DFT results

formula, symmetry, system, theory, result, experiment
Ti6IrNbO16, C2/m, -, r²SCAN+U, net magnetic moment 0.00 μB/atom, -
Zn2TiGeN4, Pc, "gap: HSE06, wavelength: 589, thickness: 500", "r²SCAN with independent particles and HSE06's gap, at long wavelengths", long-wave refractive index by independent particles 2.41; long-wave birefringence by independent particles 0.039, -
Re2SiO6, P-31m, temperature: 300, r2SCAN meta-GGA, lattice thermal conductivity along c at 300 K by the Boltzmann equation in r2SCAN 54.20 W/(m K), -
LiBeSi, P63/mmc, -, DFT (PBEsol), shear modulus 49 GPa; Young's modulus 118 GPa, -
YCoC (102), Pmmm, -, r2SCAN meta-GGA, work function 2.72 eV, -
Ag2Zn2Fe(PO4)3, P21, -, r²SCAN+U, net magnetic moment 0.00 μB/atom, -
CaHf6TiCo6PtSb7As, R3m, -, HSE06 hybrid DFT, theoretical least direct gap 1.37 eV, -
CoNiSi4 (201), P4/mmm, non-spin-polarized, DFT (PBEsol), surface energy 1.75 J/m2, -
ZrIn2, I41/amd, -, "phonons alone in r²SCAN, at 300 K", mean free path of electrons at 300 K in r2SCAN 10.7 nm, -
Sr2LaCu3O7, Pmmm, (001) surface, r2SCAN meta-GGA, surface energy 0.86 J/m2, -
ThOs2P2, Pnma, temperature: 300, "Boltzmann equation in PET-OMat, on a structure that the potential relaxed and DFT didn't", "mean lattice thermal conductivity at 300 K by the Boltzmann equation in a learned potential 7.63 W/(m K); lattice thermal conductivity in its best direction at 300 K by the Boltzmann equation in a learned potential 9.34 W/(m K); lattice thermal conductivity in its worst direction at 300 K by the Boltzmann equation in a learned potential 6.33 W/(m K); ratio of the best direction's lattice thermal conductivity to the worst's at 300 K by the Boltzmann equation in a learned potential 1.47; mean lattice thermal conductivity with one isotope of each element at 300 K by the Boltzmann equation in a learned potential 7.71 W/(m K); mean width of the phonons, as a share of their frequency, at 300 K by the Boltzmann equation in a learned potential 0.72 %", -
LiAl4O5(OH)3, R3m, -, r2SCAN meta-GGA, density 3.28 g/cm³; energy above competing phases 26 meV/atom; cohesive energy 5.44 eV/atom, -
CdSnAsP, I212121, (121) surface, r²SCAN+rVV10, surface energy 0.79 J/m2, -
K2HgGeTe4, I-42m, temperature: 300, Boltzmann equation in the hybrid HSE06, "mean lattice thermal conductivity at 300 K by the Boltzmann equation in HSE06 0.58 W/(m K); lattice thermal conductivity in its worst direction at 300 K by the Boltzmann equation in HSE06 0.35 W/(m K); ratio of the best direction's lattice thermal conductivity to the worst's at 300 K by the Boltzmann equation in HSE06 3.00; mean width of the phonons, as a share of their frequency, at 300 K by the Boltzmann equation in HSE06 6.75 %; share of the lattice thermal conductivity that is tunnelling between modes at 300 K by the Boltzmann equation in HSE06 17.43 %", -
W2Se3S, R3m, temperature: 300, Boltzmann equation in r²SCAN+rVV10, "mean lattice thermal conductivity in r2SCAN with dispersion forces at 300 K 49.9 W/(m K); mean width of the phonons, as a share of their frequency, at 300 K by the Boltzmann equation in r2SCAN 0.20 %; share of the lattice thermal conductivity that is tunnelling between modes at 300 K by the Boltzmann equation in r2SCAN 0.21 %", -
CaCoN, P42/mmc, -, r2SCAN meta-GGA, density 4.20 g/cm³; energy above competing phases -21 meV/atom; cohesive energy 4.58 eV/atom, -
Sr2N, R-3m, -, DFT (PBEsol), phonon-limited resistivity at 300 K 9.3 μΩ cm, -
In4Bi3Sb, P-43m, -, r²SCAN+rVV10, net magnetic moment 0.00 μB/atom, -
FeCo6Cu, Fm-3m, -, r2SCAN meta-GGA, net magnetic moment 1.72 μB/atom, -
BeB2, P63mc, -, r2SCAN meta-GGA, density 2.22 g/cm³; energy above competing phases 59 meV/atom; cohesive energy 5.44 eV/atom; states at Fermi level 0.08 per eV per atom, BeB2 (phase not stated): density = 2.42 g/cm³ (pycnometry)
stannite-type Ag2ZnSnS4 (001), -, -, r²SCAN+rVV10, surface energy 0.51 J/m2, -
Sr3FeVReO9, P4mm, -, r2SCAN meta-GGA, density 6.49 g/cm³; energy above competing phases 62 meV/atom; cohesive energy 5.79 eV/atom; states at Fermi level 0.16 per eV per atom, -
Ni2SbTe2, P63/mmc, -, r2SCAN meta-GGA, bulk modulus 39 GPa, -
NOF3 (13-41), R3m, -, r²SCAN+rVV10, surface energy 0.07 J/m2, -